With LAK on r²SCAN geometries, we obtain for an O atom (of a hydroxyl; neighbours Ga at 1.87 Å (which has 4 O), Zn at 2.09 Å (4 O), Zn at 2.09 Å (4 O); H at 1.000 Å; 1.0 Å from the defect) at interstitial H (charge +1; as a hydroxyl; nearest metals Ga at 2.5 Å, Zn at 2.5 Å, Zn at 2.5 Å, Zn at 2.6 Å and Ga at 3.0 Å) in am-InGaZnO4 (remark: such values missed their lab check; a learned potential made the glass) a ¹⁷O NMR quadrupolar coupling parameter C_Q of -5.21 MHz and an EFG asymmetry parameter η of 0.27.